Task: estimate the PBEsol ΔSCF on r2SCAN+rVV10 geometries result for an N atom (in C5H9N2, which has no bond to the surface; bonded to 3 C; one of 2 alike) of reacted 1,3-dimethylimidazol-2-ylidene (turned into C5H9N2 (with H from the slab, with no bond to the surface)) on dimerized (100) surface of Si<sub>0.5</sub>Ge<sub>0.5</sub> with (2×1) periodicity and one hydrogen atom adsorbed on each dimer atom (coverage 0.82 per nm²) (remark: one random arrangement of the alloy; other products may be lower; a charge-transfer final state, so the main line may lie higher).
Answer: N 1s XPS peak position on a binding-energy scale zeroed at the adsorbate-free surface's vacuum level and calibrated with one measured line 405.01 eV

Q: What does PBEsol ΔSCF on r2SCAN+rVV10 geometries give for an N atom (bonded to N and O) of intact adsorbed N2O on bare monoclinic HfO2(-111) (coverage 0.76 per nm²) (remark: its lab check passed, but had no case like this; less sure, as electrons probably drifted into a level that the hole pulls down)?
A: The N 1s XPS peak position on a binding-energy scale zeroed at the adsorbate-free surface's vacuum level and calibrated with one measured line is 410.70 eV.

Q: What does r2SCAN ΔSCF on r2SCAN+rVV10 geometries give for a surface N atom (bonded to 3 Al, and to Si of the adsorbate; 0.2 Å above the adsorbate-free surface's top heavy atom) beside the adsorbed product of the step SiMe3(NMe2) → SiMe3* + NMe2* on bare AlN(10-10) surface (coverage 1.08 per nm²) (remark: its lab check passed, but had no case like this; the product may have lower forms)?
A: The N 1s XPS peak position on a binding-energy scale zeroed at the adsorbate-free surface's vacuum level and calibrated with one measured line is 401.90 eV, the N 1s CLS relative to the substrate component is 0.79 eV, the N 1s CLS in the initial-state approximation, relative to the substrate peak is 0.64 eV and the final-state contribution to the N 1s core-level shift relative to the substrate peak is 0.15 eV.

Q: What does HSE06 ΔSCF on r2SCAN+rVV10 geometries give for a surface N atom (bonded to 2 Si, and to Si of the adsorbate; 0.1 Å below the adsorbate-free surface's top heavy atom) beside reacted SiCl4 (split into Cl3Si (on N and Si) and Cl (on Si)) on bare β-Si<sub>3</sub>N<sub>4</sub> (0001) surface (coverage 0.67 per nm²) (remark: its lab check passed, but had no case like this; the surface is metastable, as it has a lower form; other products may be lower)?
A: The N 1s XPS peak position on a binding-energy scale zeroed at the adsorbate-free surface's vacuum level and calibrated with one measured line is 403.97 eV and the N 1s CLS relative to the substrate component is 1.31 eV.

Q: What does r2SCAN ΔSCF on r2SCAN+rVV10 geometries give for a surface N atom (bonded to 5 Ta, and to Mo of the adsorbate; 0.6 Å below the adsorbate-free surface's top heavy atom) beside intact adsorbed MoF6 on clean c-TaN(100) with a distorted structure (coverage 0.65 per nm²) (remark: its lab check passed, but had no case like this; the thin slab distorts; the surface is metastable, as it has a lower form; the slab is probably too thin, so it may be 0.4 eV off; at best metastable, as a reacted form is lower)?
A: The binding energy E<sub>b</sub> of the nitrogen 1s level with respect to the Fermi energy after calibration to one experimental line is 397.65 eV, the N 1s CLS relative to the substrate component is -0.78 eV, the N 1s CLS in the initial-state approximation, relative to the substrate peak is -0.80 eV and the final-state contribution to the N 1s core-level shift relative to the substrate peak is 0.02 eV.

Q: What does r2SCAN ΔSCF on r2SCAN+rVV10 geometries give for an N atom (bonded to H and 2 C, and to Cu of the surface) of intact adsorbed HNMe2 on clean Cu(111) (coverage 1.14 per nm²) (remark: its lab check passed, but had no case like this)?
A: The binding energy E<sub>b</sub> of the nitrogen 1s level with respect to the Fermi energy after calibration to one experimental line is 399.85 eV.

Task: estimate the r2SCAN ΔSCF on r2SCAN+rVV10 geometries result for an N atom (in NH2; bonded to 2 H, and to 2 Ir of the surface) of the adsorbed product of the step NH3 → NH2* + H* (NH3 dissociates at a bond to H) on clean Ir(111) (coverage 0.98 per nm²) (remark: the product may have lower forms).
Answer: binding energy E<sub>b</sub> of the nitrogen 1s level with respect to the Fermi energy after calibration to one experimental line 398.38 eV

Q: What does r2SCAN ΔSCF on r2SCAN+rVV10 geometries give for an N atom (in a molecule with no bond to the surface; bonded to 2 H and N; accepting an H bond from O; one of 2 alike) of intact adsorbed N2H4 on α-cristobalite SiO<sub>2</sub>(101) slab with single (Q3) silanols at a coverage of 4.9 nm⁻² (coverage 0.61 per nm²) (remark: its lab check passed, but had no case like this)?
A: The N 1s XPS peak position on a binding-energy scale zeroed at the adsorbate-free surface's vacuum level and calibrated with one measured line is 406.74 eV.

Q: What does RPBE ΔSCF on r2SCAN+rVV10 geometries give for a surface N atom (bonded to 5 Ti, and to Hf of the adsorbate; level with the adsorbate-free surface's top heavy atom) beside the adsorbed product of the step HfCl3* → HfCl2* + Cl* (earlier: HfCl4 dissociates at its bond to Cl) on bare TiN(100) (coverage 0.86 per nm²) (remark: its lab check passed, but had no case like this; the product may have lower forms)?
A: The binding energy E<sub>b</sub> of the nitrogen 1s level with respect to the Fermi energy after calibration to one experimental line is 397.40 eV and the N 1s CLS relative to the substrate component is 0.18 eV.

Task: estimate the PBEsol ΔSCF on r2SCAN+rVV10 geometries result for an N atom (in C8H26N4Zr; bonded to 2 C and Zr; one of 2 alike) of reacted Zr(NMe2)4 (turned into C8H26N4Zr (with H2 from the slab, on O)) on 4H-SiC(0001), with one OH on each top Si atom (coverage 1.02 per nm²) (remark: its lab check passed, but had no case like this; an idealized termination; other products may be lower).
Answer: N 1s XPS peak position on a binding-energy scale zeroed at the adsorbate-free surface's vacuum level and calibrated with one measured line 402.58 eV

Task: estimate the HSE06 ΔSCF on r2SCAN+rVV10 geometries result for a surface N atom (bonded to 2 H and Si, and to Al of the adsorbate; donating an H bond to N; 0.1 Å below the adsorbate-free surface's top heavy atom) beside intact adsorbed AlMe2Cl on Si(100)-(2×1) with every dimer capped by one NH<sub>2</sub> and one H, the NH<sub>2</sub> groups aligned on one side of the row (coverage 0.85 per nm²) (remark: its lab check passed, but had no case like this).
Answer: N 1s XPS peak position on a binding-energy scale zeroed at the adsorbate-free surface's vacuum level and calibrated with one measured line 403.49 eV

Q: What does PBEsol ΔSCF on r2SCAN+rVV10 geometries give for an N atom (bonded to 2 C and Zr; one of 2 alike) of intact adsorbed Zr(NMe2)4 on bare NiAl(110) surface (coverage 1.08 per nm²) (remark: its lab check passed, but had no case like this; the hole is probably overscreened in this small cell)?
A: The binding energy E<sub>b</sub> of the nitrogen 1s level with respect to the Fermi energy after calibration to one experimental line is 398.25 eV.

Q: What does r2SCAN ΔSCF on r2SCAN+rVV10 geometries give for an N atom (in C6H6N; bonded to H and C, and to Ga of the surface) of the adsorbed product of the step OH* + aniline → NHPh* + H2O on hydroxylated β-Ga<sub>2</sub>O<sub>3</sub>(010) at a terminal OH coverage of 5.8 nm⁻² and a bridging OH coverage of 5.8 nm⁻² (coverage 0.73 per nm²) (remark: its lab check passed, but had no case like this; the product may have lower forms)?
A: The N 1s XPS peak position on a binding-energy scale zeroed at the adsorbate-free surface's vacuum level and calibrated with one measured line is 402.36 eV.

Task: estimate the r2SCAN ΔSCF on r2SCAN+rVV10 geometries result for an N atom (bonded to 2 C and Hf; one of 4 alike) of gaseous tetrakis(ethylmethylamido)hafnium (Hf(NEtMe)4) (isolated molecule) (remark: its lab check passed, but lacked some of these elements).
Answer: E<sub>B</sub>(N 1s) (E<sub>vac</sub> = 0, calibrated to one experimental line) 402.76 eV, N 1s XPS peak shift in binding energy, referenced to N with 3 bonded H neighbours in NH<sub>3</sub> vapour -2.76 eV, initial-state contribution to the N 1s core-level shift relative to N bonded to 3 H in gas-phase NH<sub>3</sub> -0.43 eV and final-state contribution to the N 1s core-level shift relative to N bonded to 3 H in gas-phase NH<sub>3</sub> -2.33 eV

Task: estimate the PBEsol ΔSCF on r2SCAN+rVV10 geometries result for an N atom (bonded to N, and to 3 W of the surface; one of 2 alike) of intact adsorbed N2 on bare W(110) (coverage 0.88 per nm²) (remark: its lab check passed, but had no case like this).
Answer: binding energy E<sub>b</sub> of the nitrogen 1s level with respect to the Fermi energy after calibration to one experimental line 398.77 eV

Task: estimate the r2SCAN ΔSCF on r2SCAN+rVV10 geometries result for an N atom (bonded to H and 2 C) of gaseous pyrrolidine (isolated molecule).
Answer: E<sub>B</sub>(N 1s) (E<sub>vac</sub> = 0, calibrated to one experimental line) 404.53 eV, N 1s XPS peak shift in binding energy, referenced to N with 3 bonded H neighbours in NH<sub>3</sub> vapour -0.99 eV, initial-state contribution to the N 1s core-level shift relative to N bonded to 3 H in gas-phase NH<sub>3</sub> 0.11 eV and final-state contribution to the N 1s core-level shift relative to N bonded to 3 H in gas-phase NH<sub>3</sub> -1.10 eV